| Crystal | Space group | System | Method | Remark | Result |
|---|---|---|---|---|---|
| IrGe4 | C2/c | - | WC | - | N(E) within ~0.4 eV of E<sub>F</sub> 0.318 states/eV per atom |
| ZrMn<sub>4</sub>In | F-43m, #216 | - | OFR2 | - | N(E) within ~0.4 eV of E<sub>F</sub> 0.899 states/eV per atom; spin polarisation in the vicinity of the Fermi level -26.47 %; largest atomic spin magnetic moment 3.457 Bohr magnetons |
| TaW5Mo3 | P-1 | Hf substituting for Ta, 1 in 4 | DFT-PBEsol | - | N(E) within ~0.4 eV of E<sub>F</sub> 0.449 states/eV per atom |
| Y4Zn3Al | Pmmm | Zr substituting for Y (next to 2 Al and 6 Zn), 1 in 16 | DFT-HSE06 | - | N(E) within ~0.4 eV of E<sub>F</sub> 0.562 states/eV per atom |
| CaYRh2 | P4/mmm | - | DFT-r2SCAN | - | N(E) within ~0.4 eV of E<sub>F</sub> 0.412 states/eV per atom |
| ordered W<sub>0.75</sub>Mo<sub>0.25</sub>Ge<sub>0.25</sub>Si<sub>1.75</sub> | Imm2, #44 | W-site Zr (next to 1 Ge and 9 Si), 1 of 9 replaced | DFT-r2SCAN | - | N(E) within ~0.4 eV of E<sub>F</sub> 0.197 states/eV per atom |
| Hf<sub>8</sub>C<sub>3</sub>N<sub>3</sub>S<sub>2</sub> | P-3m1, #164 | neutral vacancy on the N sublattice (site 2 of 2), periodic cell with 48 atoms | mBEEF | - | N(E) within ~0.4 eV of E<sub>F</sub> 0.305 states/eV per atom |
| Ba<sub>2</sub>MgSbO<sub>6</sub> | Fm-3m, #225 | neutral interstitial N, periodic cell with 30 atoms | mBEEF | - | N(E) within ~0.4 eV of E<sub>F</sub> 0.108 states/eV per atom |
| Cu6InSn | P-6m2 | Ni substituting for Cu (site 2 of 2), 1 in 18 | r2SCAN+SOC | doubtful | N(E) within ~0.4 eV of E<sub>F</sub> 0.295 states/eV per atom |
| Au<sub>2</sub>In<sub>2</sub>SnSb | P-4m2, #115 | - | DFT-PBEsol | - | N(E) within ~0.4 eV of E<sub>F</sub> 0.407 states/eV per atom |
| Li2MgIr | P-43m | Ca substituting for Mg (next to 4 Ir, 4 Li and 6 Mg), 1 in 8 | DFT-PBEsol | - | N(E) within ~0.4 eV of E<sub>F</sub> 0.337 states/eV per atom |
| Ca<sub>5</sub>Pt<sub>2</sub> | P-1, #2 | Ca-site Y (10-fold site), 1 of 20 replaced | DFT-PBEsol | - | N(E) within ~0.4 eV of E<sub>F</sub> 0.586 states/eV per atom |